Calculations on Pt₅Ni in Cmmm with r2SCAN + spin-orbit coupling yield a Ni orbital moment for magnetization along [−0.08 1 0] of 0.019 μB and a Ni orbital moment for magnetization along [1 0.01 0] of 0.020 μB.
Calculations on CoMnZrHf in F4̄3m with r2SCAN + spin-orbit coupling yield an orbital moment per Mn atom (M ∥ c) of -0.017 μB.
Calculations on MnSrO₂Cl in Cmcm with r2SCAN + spin-orbit coupling yield a μ_orb of Mn (spins ∥ a) of -0.001 μB.
With r2SCAN + spin-orbit coupling, we obtain for AlMn₃Hf₂ in P6₃/mmc an orbital moment per Mn atom (M ∥ c) of -0.018 μB, an orbital magnetic moment of hafnium with spins along [110] of -0.025 μB and an orbital magnetic moment of manganese with spins along [110] of -0.011 μB.
With r2SCAN + spin-orbit coupling, we obtain for PtNi in P4/nmm an orbital moment per Pt atom (M ∥ c) of 0.044 μB, a μ_orb of Ni (spins ∥ a) of 0.032 μB and a μ_orb of Pt (spins ∥ a) of 0.058 μB.
With r2SCAN + spin-orbit coupling, we obtain for TcFr₂Br₆ in Fm3̄m an orbital moment per Tc atom (M ∥ c) of 0.034 μB, an orbital moment per Br atom (M ∥ c) of 0.003 μB, a μ_orb of Tc (spins ∥ a) of 0.034 μB and a μ_orb of Br (spins ∥ a) of 0.003 μB.
Calculations on Ni₉FeCr₂ in P4/mmm with r2SCAN + spin-orbit coupling yield an orbital moment per Cr atom (M ∥ c) of 0.010 μB, an orbital moment per Fe atom (M ∥ c) of 0.050 μB, a μ_orb of Cr (spins ∥ a) of 0.011 μB and a μ_orb of Fe (spins ∥ a) of 0.048 μB.
With r2SCAN + spin-orbit coupling, we obtain for La3MnFe8 in R3m an orbital moment per Mn atom (M ∥ c) of -0.005 μB and a μ_orb of Mn (spins ∥ a) of 0.000 μB.
Calculations on Zn₆Cu₅Mn in Immm with r2SCAN + spin-orbit coupling yield a Mn orbital moment for magnetization along the b axis of 0.010 μB and an orbital moment per Mn atom (M ∥ c) of 0.011 μB.
With r2SCAN + spin-orbit coupling, we obtain for Fe₂RaSe₄ in I4/m a μ_orb of Fe (spins ∥ a) of 0.071 μB.
Calculations on MnSc₂Ge₂ in C2/m with r2SCAN + spin-orbit coupling yield a Mn orbital moment for magnetization along the b axis of 0.012 μB and a Mn orbital moment for magnetization along [1 0 0.09] of 0.013 μB.
Calculations on GaZn₆Mn₂ in Fmmm with r2SCAN + spin-orbit coupling yield a Mn orbital moment for magnetization along the b axis of 0.009 μB and a μ_orb of Mn (spins ∥ a) of 0.009 μB.
Calculations on GaVFe₂ in P4/mmm with r2SCAN + spin-orbit coupling yield an orbital moment per Fe atom (M ∥ c) of 0.044 μB and a μ_orb of Fe (spins ∥ a) of 0.043 μB.
With r2SCAN + spin-orbit coupling, we obtain for VW2Se4S2 in P3m1 an orbital moment per V atom (M ∥ c) of -0.009 μB.
With r2SCAN + spin-orbit coupling, we obtain for YNi4Rh in Cmmm an orbital moment per Rh atom (M ∥ c) of 0.033 μB, a μ_orb of Y (spins ∥ a) of -0.004 μB and a μ_orb of Rh (spins ∥ a) of 0.028 μB.
With r2SCAN + spin-orbit coupling, we obtain for Hf2CrPd in P4/mmm an orbital moment per Hf atom (M ∥ c) of -0.027 μB and a μ_orb of Hf (spins ∥ a) of -0.028 μB.